crystal  symmetry  system  expt.  theory  remark  result
AlB3N3P  R3m  -  -  HSE06 hybrid DFT  -  bulk modulus 238 GPa
Ca2Rh  I4/mmm  -  -  DFT (PBEsol)  -  elastic Debye temperature 231.3 K
MnCoNi4  Pmmm  -  -  DFT (PBEsol)  -  volume 11 Å³ per atom
Ge2NbSi2Ti  C2  -  -  HSE06 hybrid DFT  -  density of states within about 0.2 eV of the Fermi level 0.219 states/eV per atom
Cu2SrTe2  I4/mmm  -1.2% axial strain in the [100] direction  -  BLYP  -  volume 26 Å³ per atom
ErHBr2  P63/mmc  -  -  rVV10  -  density 6.173 g/cm³; mean distance to the nearest neighbour 2.577 Å; lattice constant a 3.845 Å; mean distance from the Er site to its 3 nearest neighbours 2.220 Å
BrCs3F2  P-3m1  under biaxial strain of -1.5% in the (10-10) plane  -  DFT (PBEsol)  -  energy relative to the unstrained cell 1.243 meV/atom; mean in-plane stress, positive in tension -0.422 GPa
Co6Cu3Nb2Ta  Immm  -  -  PET-OMat-S (machine-learned potential)  -  energy of formation -0.1 eV per atom
GeSiTi2Zr2  P4mm  under biaxial strain of +1% in the (001) plane  -  LAK  -  density of states within about 0.2 eV of the Fermi level 0.819 states/eV per atom; energy relative to the unstrained cell 2.951 meV/atom; mean in-plane stress, positive in tension 2.636 GPa
Mg5SSe4  Immm  -  -  OFR2  -  theoretical smallest direct gap 2.145 eV
rock-salt cadmium selenide  -  under biaxial strain of +2% in the (001) plane  unstrained CdSe (cadmoselite, wurtzite type, P63mc): density = 5.66 g/cm³ (X-ray density)  r2SCAN meta-GGA  -  density 6.745 g/cm³; mean distance to the nearest neighbour 2.802 Å; shortest distance from Se to its first shell of neighbours 2.802 Å; longest distance from Se to its first shell of neighbours 2.900 Å; strain normal to the (001) plane -1.434 %
CaH6Pd  R-3m  -  -  r2SCAN meta-GGA  -  energy of formation -0.3 eV per atom
MgTi2Zn  P4mm  lattice fixed to that of MgSc2Zn  -  r2SCAN meta-GGA  -  resistivity times mean free path, ρλ (in the basal plane) 18.11 10⁻¹⁶ Ω m²; resistivity times mean free path, ρλ (along c) 13.95 10⁻¹⁶ Ω m²
CuInGe2O6  R3  -  -  DFT (PBEsol)  -  volume 10 Å³ per atom
LiZn2GaSe4  I-42m  -  -  MACE-MPA-0 (machine-learned potential)  -  lowest optical phonon at the zone centre (negative if imaginary) 69.55 cm⁻¹
LuO7ScTi2  C2  -  -  DFT-LDA  doubtful: it includes the strain energy of another functional's geometry  energy of formation -3.6 eV per atom
InNaO4Sn  I-4  -  -  SCAN0  -  theoretical smallest direct gap 4.421 eV
Hg3Se3TeZn  Cm  -  -  r2SCAN meta-GGA  -  mean distance from the Zn site to its 4 nearest neighbours 2.511 Å
InGa3P2As2  R3m  +3.38% shear strain between [0001] and [1-100]  -  HSE06 hybrid DFT  -  theoretical band gap 1.0 eV
IrMgZn  I4mm  -  -  HISS  -  theoretical band gap 0.0 eV
PdNi2Al  P4/mmm  at 2.5 GPa  -  HSE06 hybrid DFT  without LO-TO splitting  top optical phonon 301 cm⁻¹
InPt2Zr  Fm-3m  -  -  HSE06 hybrid DFT  -  theoretical band gap 0.0 eV
BaPdZn2  R3m  -  -  DFT (PBEsol)  -  lowest optical phonon at the zone centre (negative if imaginary) 48.96 cm⁻¹; resistivity from phonons at 300 K (in the basal plane) 23.61 μΩ cm; resistivity from phonons at 300 K (along c) 59.17 μΩ cm; electron-phonon coupling constant λ 0.612; electrons' mean free path at 300 K 4.907 nm
NaRuF6  P312  -  -  DFT (PBEsol)  -  bulk modulus 17 GPa